Computed values

compound; symmetry; system; theory; remark; result
m-HfO2; -; pair made of Si substituting for Hf and Si substituting for Hf (Si_Hf–Si_Hf), charge -2, C1 symmetry, local vibrational mode: the 2nd highest of 2, mainly a stretch of O-Si; DFT-r2SCAN; may lie within the host's longitudinal optical band; "squared amplitude of the normalised mass-weighted eigenvector on one O atom at a distance of 1.66 Å from the defect Si 0.43; fractional contribution to the mode's kinetic energy from the defect silicon atom whose nearest oxygen neighbour is closer 0.33; squared amplitude of the normalised mass-weighted eigenvector on one O atom at a distance of 1.65 Å from the defect Si 0.08; squared amplitude of the normalised mass-weighted eigenvector on one O atom at a distance of 1.72 Å from the defect Si 0.03"
4H-CSi; -; pair made of N in an interstitial position and N in an interstitial position (N_i–N_i), 4H polytype, charge -2, Cs symmetry, local vibrational mode: the 5th highest of 6 found about its light atoms, in a phonon gap; DFT-r2SCAN; further local modes may be missing; "fraction of the mode's kinetic energy on a Si atom 1.85 Å from the defect's N atom (larger fraction of 2 such atoms) 0.03; kinetic energy fraction of the mode localized on the smaller contributor of the 2 Si neighbors at 1.85 Å from the defect N 0.02; modal KE fraction (nearby C, 3rd highest value of 3) 0.02"
β-N4Si3; -; pair made of H in an interstitial position and P substituting for Si (H_i–P_Si), charge 0, Cs symmetry, local vibrational mode: the 3rd highest of 3, mostly of atoms other than the defect's H, in a phonon gap; DFT-r2SCAN; -; "squared amplitude of the normalised mass-weighted eigenvector on one N atom at a distance of 1.00 Å from the defect H 0.37; squared amplitude of the normalized mass-weighted eigenvector on a nearby Si atom (larger value of 2 such atoms) 0.21; normalised kinetic energy distribution (KED) weight of the Si atom contributing less to the mode out of 2 nearby 0.15; kinetic energy distribution (KED) fraction for the H atom in the defect 0.03"
Si-I; -; pair made of O in an interstitial position and a substitutional Au dopant (O_i–Au_Si), charge +1, Cs symmetry, local vibrational mode: the highest of 2, an asymmetric Si-O-Si stretch; DFT-r2SCAN; -; "kinetic energy distribution (KED) fraction for the O atom in the defect 0.80; kinetic energy distribution (KED) fraction for one silicon atom 1.62 Å from the defect's oxygen 0.11; kinetic energy distribution (KED) fraction for one silicon atom 1.64 Å from the defect's oxygen 0.09; angle of the mode eigenvector to a ⟨111⟩ axis at the defect's oxygen atom 3 degrees"
wurtzite GaN; P63mc; Al on Ga's site next to interstitial F, charge +1, Cs symmetry, local vibrational mode: the 6th highest of 7, in a phonon gap; DFT-r2SCAN; -; "kinetic energy distribution (KED) fraction for the Al atom in the defect 0.46; proportion of the vibrational mode's kinetic energy carried by an N neighbour 1.85 Å away from the Al of the defect (greater share of 2 such neighbours) 0.08; proportion of the vibrational mode's kinetic energy carried by an N neighbour 1.85 Å away from the Al of the defect (lesser share of 2 such neighbours) 0.08; squared amplitude of the normalized mass-weighted eigenvector on a nearby Ga atom (larger value of 2 such atoms) 0.07; normalised kinetic energy distribution (KED) weight of the Ga atom contributing less to the mode out of 2 nearby 0.07; polar angle θ of the displacement relative to c (defect Al) 89 degrees"
HfO4Si; I4_1/amd; pair made of H in an interstitial position and an O monovacancy (H_i–V_O), charge -1, C1 symmetry, local vibrational mode: the highest of 2; DFT-r2SCAN; -; "kinetic energy distribution (KED) fraction for the H atom in the defect 0.97; polar angle θ of the displacement relative to c (defect H) 75 degrees"
α-Al2O3; R-3c; pair made of N substituting for O and Ge substituting for Al (N_O–Ge_Al), charge 0, C1 symmetry, local vibrational mode: the only one; DFT-r2SCAN; -; "kinetic energy distribution (KED) fraction for the N atom in the defect 0.81; kinetic energy distribution (KED) fraction for one germanium atom 1.79 Å from the defect's nitrogen 0.03; squared amplitude of the normalised mass-weighted eigenvector on one Al atom at a distance of 1.85 Å from the defect N 0.03; polar angle θ of the displacement relative to c (defect N) 52 degrees"
alpha-quartz SiO2; P3221; C on O's site next to Sn on Si's site, charge -1, C1 symmetry, local vibrational mode: the only one, mainly a stretch of Si-C, in a phonon gap; DFT-r2SCAN; -; "kinetic energy distribution (KED) fraction for the C atom in the defect 0.67; kinetic energy distribution (KED) fraction for one silicon atom 1.78 Å from the defect's carbon 0.23; polar angle θ of the displacement relative to c (defect C) 66 degrees"
zinc-blende Si0.5Ge0.5; F-43m; pair made of H in an interstitial position and Sn substituting for Ge (H_i–Sn_Ge), an ordered alloy, charge -1, C3v symmetry, local vibrational mode: the 3rd highest of 4, mostly of atoms other than the defect's H, degenerate; DFT-r2SCAN; the cell may be too small; "kinetic energy distribution (KED) fraction for one silicon atom 1.61 Å from the defect's hydrogen 0.57; squared amplitude of the normalized mass-weighted eigenvector on a nearby Ge atom (larger value of 2 such atoms) 0.09; normalised kinetic energy distribution (KED) weight of the Ge atom contributing less to the mode out of 2 nearby 0.07"
2H-WSe2; P63/mmc; N on Se's site next to interstitial H, 2H polytype, at the measured lattice, charge 0, C3v symmetry, local vibrational mode: the 3rd highest of 5; DFT-r2SCAN; -; "kinetic energy distribution (KED) fraction for the N atom in the defect 0.88; kinetic energy distribution (KED) fraction for the H atom in the defect 0.07; polar angle θ of the displacement relative to c (defect N) 0 degrees"
B4 OZn; -; Mg substituting for Zn (Mg_Zn), charge 0, C3v symmetry, local vibrational mode: the 2nd highest of 2, in a phonon gap; DFT-r2SCAN; -; "kinetic energy distribution (KED) fraction for the Mg atom in the defect 0.37; squared amplitude of the normalised mass-weighted eigenvector on one O atom at a distance of 1.97 Å from the defect Mg 0.12; squared amplitude of the normalized mass-weighted eigenvector on a nearby Zn atom (larger value of 2 such atoms) 0.09; normalised kinetic energy distribution (KED) weight of the Zn atom contributing less to the mode out of 2 nearby 0.09; polar angle θ of the displacement relative to c (defect Mg) 1 degrees"
N2OSi2; Cmc2_1; pair made of N on the O site and N on the O site (N_O–N_O), charge +2, C1 but nearly Cs symmetry, local vibrational mode: the highest of 2, mainly a stretch of N-N; DFT-r2SCAN; -; "fractional contribution of one of the defect's two nitrogen atoms to the kinetic energy of the mode 0.49; proportion of the vibrational mode's kinetic energy carried by the other atom of the defect's N pair 0.49"
zinc-blende GaAs; F-43m; interstitial H, charge -1, C3v symmetry, local vibrational mode: the 2nd highest of 2, a bend or wag of H across its bond to Ga, 2-fold degenerate; DFT-r2SCAN; -; kinetic energy distribution (KED) fraction for the H atom in the defect 0.99
monoclinic ZrO2; P21/c; Si on Zr's site, charge 0, C1 symmetry, local vibrational mode: the 2nd highest of 3; DFT-r2SCAN; the structure may be metastable in r2SCAN; "squared amplitude of the normalised mass-weighted eigenvector on one O atom at a distance of 1.66 Å from the defect Si 0.41; squared amplitude of the normalised mass-weighted eigenvector on one O atom at a distance of 1.67 Å from the defect Si 0.29; kinetic energy distribution (KED) fraction for the Si atom in the defect 0.18; squared amplitude of the normalised mass-weighted eigenvector on one O atom at a distance of 1.64 Å from the defect Si 0.06"
cubic In2O3; -; N in an interstitial position (N_i), charge +3, C2 symmetry, local vibrational mode: the 3rd highest of 3; DFT-r2SCAN; -; "proportion of the vibrational mode's kinetic energy carried by an O neighbour 1.27 Å away from the N of the defect (greater share of 2 such neighbours) 0.43; proportion of the vibrational mode's kinetic energy carried by an O neighbour 1.27 Å away from the N of the defect (lesser share of 2 such neighbours) 0.43; kinetic energy distribution (KED) fraction for the N atom in the defect 0.14"
cubic O3Sc2; -; pair made of H in an interstitial position and N substituting for O (H_i–N_O), charge 0, C1 symmetry, local vibrational mode: the 2nd highest of 2, a bend or wag of H across its bond to N; DFT-r2SCAN; -; "kinetic energy distribution (KED) fraction for the H atom in the defect 0.95; angle of the mode eigenvector to a ⟨111⟩ axis at the defect's hydrogen atom 26 degrees"
diamond-cubic Ge; Fd-3m; pair made of H in an interstitial position and a substitutional N dopant (H_i–N_Ge), at the measured lattice, charge 0, C3v symmetry, local vibrational mode: the 4th highest of 4, 2-fold degenerate; DFT-r2SCAN; -; "kinetic energy distribution (KED) fraction for the N atom in the defect 0.86; largest single-atom fractional contribution to the mode kinetic energy among the 3 Ge neighbors 2.09 Å away from the N of the defect 0.03; mode KE fraction on one Ge at 2.09 Å from defect N (2nd highest of 3 values) 0.03; 3rd highest kinetic energy distribution (KED) fraction among the 3 germanium atoms 2.09 Å from the defect's nitrogen 0.03; kinetic energy distribution (KED) fraction for the H atom in the defect 0.03"
monoclinic Ga2O3; -; Si substituting for Ga (Si_Ga), charge +1, at a 4-fold site of Ga, Cs symmetry, local vibrational mode: the 3rd highest of 4; DFT-r2SCAN; may lie within the host's longitudinal optical band; "kinetic energy distribution (KED) fraction for the Si atom in the defect 0.31; proportion of the vibrational mode's kinetic energy carried by an O neighbour 1.65 Å away from the Si of the defect (greater share of 2 such neighbours) 0.25; proportion of the vibrational mode's kinetic energy carried by an O neighbour 1.65 Å away from the Si of the defect (lesser share of 2 such neighbours) 0.22; squared amplitude of the normalised mass-weighted eigenvector on one O atom at a distance of 1.66 Å from the defect Si 0.08"
cuprite (Cu2O); -; pair made of N substituting for O and N substituting for O (N_O–N_O), charge -1, D2d symmetry, local vibrational mode: the highest of 3, 2-fold degenerate; DFT-r2SCAN; -; "proportion of the vibrational mode's kinetic energy carried by the other atom of the defect's N pair 0.70; fractional contribution of one of the defect's two nitrogen atoms to the kinetic energy of the mode 0.09; largest single-atom fractional contribution to the mode kinetic energy among the 3 Cu neighbors 1.80 Å away from the N of the defect 0.05; mode KE fraction on one Cu at 1.80 Å from defect N (2nd highest of 3 values) 0.05; 3rd highest kinetic energy distribution (KED) fraction among the 3 copper atoms 1.80 Å from the defect's nitrogen 0.04"
rutile GeO2; P42/mnm; interstitial H, charge +1, Cs symmetry, local vibrational mode: the 4th highest of 4, mostly of atoms other than the defect's H, in a phonon gap; DFT-r2SCAN; may lie within the host's longitudinal optical band; "squared amplitude of the normalised mass-weighted eigenvector on one O atom at a distance of 0.99 Å from the defect H 0.39; squared amplitude of the normalized mass-weighted eigenvector on a nearby O atom (larger value of 2 such atoms) 0.09; normalised kinetic energy distribution (KED) weight of the O atom contributing less to the mode out of 2 nearby 0.07"
GaInO4Zn; P2/m; pair made of H in an interstitial position and F in an interstitial position (H_i–F_i), Ga and Zn ordered in rows, charge 0, C1 symmetry, local vibrational mode: the 2nd highest of 6, a bend or wag of H across its bond to O; DFT-r2SCAN; -; "kinetic energy distribution (KED) fraction for the H atom in the defect 0.93; squared amplitude of the normalised mass-weighted eigenvector on one O atom at a distance of 0.97 Å from the defect H 0.06"